PET-OMAD-S (machine-learned potential) run on titanium diselenide, two-dimensional (2D) nanosheet finished: mean in-plane stiffness (2D Young's modulus) = 53.59 N/m
PET-OMAD-S (machine-learned potential) run on Pt7Au (Fm-3m) finished: ΔH_f = 0.0 eV atom⁻¹
LDA run on SbFeO2F2 (C2/c), +2% biaxial strain in the (100) plane, other dimensions held finished: largest single-site spin moment (m_max) = 4.118 μ_B
PBEsol run on Ti3C2F (P-4m2) finished: D(E) averaged from about 0.2 eV below to about 0.2 eV above E_F = 0.843 states/eV per atom